HSE03 run on B2 CoAl in Pm-3m, +3% biaxial strain in the (111) plane (remark: without LO-TO splitting) finished: highest zone-center phonon = 351 cm-1
HSE06 hybrid DFT run on Mo3Ru in Immm finished: calculated band gap = 0.00 eV [experiment: Mo3Ru (phase not stated): band gap = 0 eV (a metal, no gap)]
BEEF-vdW run on FeAlH6 in R-3 finished: largest spin moment on one atom = 1.088 μB
r2SCAN meta-GGA run on BaLa2Zn3 in P4/mmm finished: volume = 28.6 Å³/atom
N12 run on ordered ZnSe0.25Te0.75 in Pmm2 finished: formation energy = -0.45 eV/atom
PBEsol+D3(BJ) run on InSbTeSSe in Pm (remark: doubtful: it includes the strain energy of another functional's geometry) finished: energy of mixing from InSbS2Se and InSbTe2Se in the P21/m structure = 62.68 meV/atom
r2SCAN meta-GGA run on PtNi2Al in I-4m2 finished: density = 11.36 g/cm³, mean distance to the nearest neighbour = 2.576 Å, lattice constant a = 3.743 Å, lattice constant c = 7.080 Å, mean distance from the Al site to its 12 nearest neighbours = 2.600 Å
SevenNet-l3i5+D3(BJ) (machine-learned potential) run on KRb3Pd2O4 in Cm finished: bulk modulus = 54 GPa
r2SCAN meta-GGA run on ScAgCuAl in F-43m finished: density of states within about 0.2 eV of the Fermi level = 0.375 states/eV per atom, mean Fermi velocity = 6.024 10⁵ m/s, Drude plasma energy (mean over directions) = 5.006 eV, resistivity times mean free path, ρλ (mean over directions) = 13.27 10⁻¹⁶ Ω m²
HSE06 hybrid DFT run on BaMg2P2 in I4/mmm finished: calculated band gap = 1.31 eV
B3LYP run on Sr6SnPbNF in F-43m, on the lattice of Ca6SnPbNF finished: calculated band gap = 0.46 eV
evGW0@r2SCAN run on ordered GaP0.5As0.5 in P2_1/m finished: calculated band gap = 0.96 eV [experiment: GaP0.5As0.5 (alloy, F-43m): band gap = 2.05 eV]
GGA-PBEsol run on Sc2InAl2N5 in R-3m finished: elastic Debye temperature = 802.4 K
r2SCAN meta-GGA run on BaLuCuSe3 in Cmcm finished: volume = 25.2 Å³/atom
GGA-PBEsol run on Co5IrNi2Si4 in I-42m finished: longitudinal speed of sound in a polycrystal = 6.012 km/s, transverse speed of sound in a polycrystal = 2.792 km/s, elastic Debye temperature = 406.1 K
GGA-PBEsol run on Sn2Be2SSe3 in P3m1 (remark: without LO-TO splitting) finished: highest zone-center phonon = 505 cm-1